DFT results

compound; symmetry; case; method; remark; adsorption energy of F by r2SCAN [eV]
(10-10) hexagonal Co4 Ho1 Ni1 surface; P-6m2, No. 187; -; DFT (r2SCAN); -; -2.804
Ba2Nb5O9; P4/mmm; (001) surface; DFT (r2SCAN); -; -2.624
(100) cubic N8 Nb1 Ti7 surface; Fm-3m, No. 225; -; DFT (r2SCAN); -; -1.949
(100) tetragonal Ga2 Zr3 surface; P4/mbm, No. 127; -; DFT (r2SCAN); -; -2.894
(001) monoclinic Ga5 Ti6 V1 surface; P2/m, No. 10; -; DFT (r2SCAN); -; -2.137
(110) beta1-Cu3Al surface; Fm-3m, No. 225; -; DFT (r2SCAN); -; -1.083
Ti8C4N; R-3m; -; DFT (r2SCAN); −3.23 eV on another face; -2.809
(0001) trigonal Hf1 N1 Ti1 surface; P3m1, No. 156; slab: large; DFT (r2SCAN); -; -3.04